We ran r2SCAN+rVV10 on Cs2LiScAt6 (space group Fm-3m) and found that its mean electron mass is 2.30 electron masses. When SrHgNpI6 (space group P312) is calculated with r2SCAN+rVV10, the energy above hull is 138 meV/atom, the cohesive energy is 3.01 eV/atom, the density is 5.13 g/cm³ and the formation energy with spin-orbit coupling is -1.171 eV/atom. We ran DFT (r2SCAN) on InSbO4 (space group Cmmm) and found that its energy above hull is 24 meV/atom, its cohesive energy is 4.42 eV/atom, its density is 6.76 g/cm³ and its formation energy with spin-orbit coupling is -1.691 eV/atom. Experiment gives InSbO4 (tetragonal, P42/mnm) a density of 6.89 g/cm³ (calculated from lattice parameters). When Sc4As2SeS (space group P2/m) is calculated with DFT (r2SCAN), the absorption of a small sphere in water (400 to 700 nm) is 13 μm²/μm³ and the absorption of a small sphere in water (700 to 1350 nm) is 18 μm²/μm³. We ran DFT (r2SCAN) on Hf3TiCu2 (space group P4mm) and found that its wavelength (dip in reflectance) is 470 nm and its reflectance (dip in reflectance) is 53 %. We ran DFT (r2SCAN) on Fe2Rh3Ir4 (space group C2/m) and found that its energy of formation is -0.07 eV per atom. When NaTa(AsO4)2 (space group C2/m) is calculated with DFT (r2SCAN), the hole mass (along b) is 1.4 m_e and the hole mass (at 11° from the normal to the ab plane) is 14 m_e. When Nb3MoGa2C2 (space group P3m1) is calculated with DFT (r2SCAN), the energy of formation is -0.49 eV per atom.